1. Ba2Sc2O5 (Pbam, No. 55): HSE06 volume 15.6 Å³/atom
2. Zr5TaSi4 (P4/m, No. 83): r2SCAN+rVV10 volume 18.1 Å³/atom
3. HgCd3Pb2 (R-3m): r2SCAN volume 25.4 Å³/atom
4. Rb2InGe4As7 (Cm, No. 8): r2SCAN volume 28.5 Å³/atom